Calculated properties

Q: What does r²SCAN give for ZrWGe (P-62m) (on the lattice of TiWGe)?
A: The average nearest-neighbor distance is 2.589 Å and the average distance from the Zr site to its 13 nearest neighbors is 2.915 Å.

Task: estimate the r²SCAN result for CCuNSe (R3m, no. 160) (keeping the CuCNS lattice).
Answer: average nearest-neighbor distance 1.485 Å and average distance from the Se site to the atoms in its nearest-neighbour shell 1.790 Å

Q: What does r²SCAN give for AuCu2La (P4/mmm, no. 123) (keeping the LaPd2Au lattice)?
A: The average nearest-neighbor distance is 2.997 Å and the average distance from the Cu site to its 12 nearest neighbors is 3.024 Å.

Q: What does r²SCAN give for ferroelectric LiTaO3 (R3c) (+3% uniaxial strain along [0001], other dimensions held)?
A: The average nearest-neighbor distance is 1.941 Å, the shortest Ta–X distance (X in the first shell) is 1.908 Å and the longest center-to-vertex distance in the Ta coordination polyhedron is 2.105 Å.

Q: What does r²SCAN give for Ag2InS4Sc (I-4, no. 82) (+2.4% shear deformation between [001] and [100])?
A: The average nearest-neighbor distance is 2.481 Å, the shortest In–X distance (X in the first shell) is 2.470 Å and the longest center-to-vertex distance in the In coordination polyhedron is 2.475 Å.

Q: What does r²SCAN give for O3W (Pbcm, no. 57) (remark: doubtful: two programs disagree under PBEsol)?
A: The average nearest-neighbor distance is 1.796 Å.

Q: What does HSE give for IO3Tl (R3m, no. 160) (remark: doubtful: two programs disagree under PBEsol)?
A: The average nearest-neighbor distance is 2.026 Å.

Q: What does r²SCAN give for Pd3Ta (I4/mmm, no. 139) (keeping the TaNi3 lattice)?
A: The average nearest-neighbor distance is 2.544 Å and the average distance from the Pd site to its 12 nearest neighbors is 2.571 Å.

Q: What does HSE give for In4Se5S (Pm) (on the lattice of Sc4Se5S)?
A: The average nearest-neighbor distance is 2.630 Å and the average distance from the In site to its 6 nearest neighbors is 2.740 Å.

Q: What does r²SCAN give for ILaO4Y2 (P4/mmm, no. 123) (keeping the LaSb2O4I lattice)?
A: The average nearest-neighbor distance is 2.385 Å and the average distance from the Y site to its 4 nearest neighbors is 2.157 Å.

Task: estimate the GGA-PBEsol result for MnIr3 (P4/mmm) (+2.25% biaxial strain in the (110) plane, other dimensions held) (remark: not the ground state).
Answer: average nearest-neighbor distance 2.666 Å, shortest Mn–X distance (X in the first shell) 2.666 Å and longest center-to-vertex distance in the Mn coordination polyhedron 2.726 Å

Q: What does r²SCAN give for Pb3Se4Sn2Te (R3m, no. 160) (remark: doubtful: the cell's symmetry or starting geometry may have kept it from a lower structure)?
A: The average nearest-neighbor distance is 3.022 Å, the shortest Sn–X distance (X in the first shell) is 2.962 Å and the longest center-to-vertex distance in the Sn coordination polyhedron is 3.124 Å.

Task: estimate the r²SCAN result for As3Sc4Se (Cmmm, no. 65) (keeping the Sc4Sb3Se lattice).
Answer: average nearest-neighbor distance 2.859 Å and average distance from the As site to its 6 nearest neighbors 2.872 Å

Q: What does GGA-PBEsol give for Co2Ir (P-6m2, no. 187) (keeping the Ru2Ir lattice)?
A: The average nearest-neighbor distance is 2.632 Å and the average distance from the Co site to its 12 nearest neighbors is 2.668 Å.

Q: What does r²SCAN give for ordered Hg0.75Zn0.25S0.5Te0.5 (Pmm2, no. 25) (+2.4% biaxial strain parallel to (001), zero out-of-plane strain)?
A: The average nearest-neighbor distance is 2.654 Å, the shortest S–X distance (X in the first shell) is 2.480 Å and the longest center-to-vertex distance in the S coordination polyhedron is 2.645 Å.

Task: estimate the r²SCAN result for N2W (P-6m2, no. 187) (+2.4% biaxial strain parallel to (10-10), zero out-of-plane strain).
Answer: average nearest-neighbor distance 1.671 Å, shortest W–X distance (X in the first shell) 2.105 Å and longest center-to-vertex distance in the W coordination polyhedron 2.127 Å